Crystal  Symmetry  Case  Functional  Remark  Result
PdAl₂  Fm-3m  +4.5% shear strain between [110] and [001]  r2SCAN  -  mean distance to the nearest neighbour 2.536 Å; shortest distance from Pd to its first shell of neighbours 2.536 Å; longest distance from Pd to its first shell of neighbours 2.579 Å
Cu2Al2S3Te  C2  +2.25% biaxial strain in the (100) plane, other dimensions held  r2SCAN  -  mean distance to the nearest neighbour 2.352 Å; shortest distance from S to its first shell of neighbours 2.302 Å; longest distance from S to its first shell of neighbours 2.404 Å
LiTaIrAl  F-43m  +4.5% biaxial strain in the (001) plane, other dimensions held  r2SCAN  -  mean distance to the nearest neighbour 2.734 Å; shortest distance from Al to its first shell of neighbours 2.734 Å; longest distance from Al to its first shell of neighbours 2.734 Å
BSi₂P  I-42d  on the lattice of BSi2As  r2SCAN  -  mean distance to the nearest neighbour 2.132 Å; mean distance from the P site to its 4 nearest neighbours 2.341 Å
VTaC  P2₁/m  on the lattice of TiTaC  r2SCAN  -  mean distance to the nearest neighbour 2.123 Å; mean distance from the V site to its 3 nearest neighbours 2.087 Å
TiRu₂P₂  I4/mmm  on the lattice of ScRu2P2  r2SCAN  -  mean distance to the nearest neighbour 2.420 Å; mean distance from the Ti site to its 16 nearest neighbours 3.039 Å
BaSr₂Bi₂  P-3m1  -  HSE06  doubtful: two programs disagree under PBEsol  mean distance to the nearest neighbour 3.424 Å; lattice constant a 5.530 Å; lattice constant c 8.430 Å
Li₂BiSbSe₄  P2/m  on the lattice of Li2BiSbS4  r2SCAN  -  mean distance to the nearest neighbour 2.706 Å; mean distance from the Se site to its 6 nearest neighbours 2.762 Å
SnGeO₄  Pmmm  +4.5% uniaxial strain along [100], other dimensions held  HSE06  -  mean distance to the nearest neighbour 1.970 Å; shortest distance from Sn to its first shell of neighbours 1.995 Å; longest distance from Sn to its first shell of neighbours 2.079 Å
Pb3MgSe2Te2  R3m  +2% biaxial strain in the (10-10) plane, other dimensions held  r2SCAN  -  mean distance to the nearest neighbour 3.024 Å; shortest distance from Se to its first shell of neighbours 2.788 Å; longest distance from Se to its first shell of neighbours 3.303 Å
InGaBi₂  P-4m2  on the lattice of InGaSb2  r2SCAN  -  mean distance to the nearest neighbour 2.718 Å; mean distance from the Bi site to its 4 nearest neighbours 2.750 Å
rock-salt ZnO  Fm-3m  +1.8% shear strain between [110] and [001]  r2SCAN  -  mean distance to the nearest neighbour 2.139 Å; shortest distance from Zn to its first shell of neighbours 2.139 Å; longest distance from Zn to its first shell of neighbours 2.139 Å